Calculated properties

Q: What does DFT-PBEsol give for random substitution of cobalt by argon in CoSi2 in #225 (concentration 9% on the cobalt sublattice, 2.9 per 100 sites overall) (remark: many defects may have changed form on relaxing)?
A: The shortest Ar–Ar distance is 2.56 Å, the minimum interatomic distance r_min for Ar-Co pairs is 2.82 Å, the minimum interatomic distance r_min for Ar-Si pairs is 2.36 Å, the shortest Co–Co distance is 3.20 Å, the minimum interatomic distance r_min for Co-Si pairs is 2.16 Å and the shortest Si–Si distance is 2.26 Å.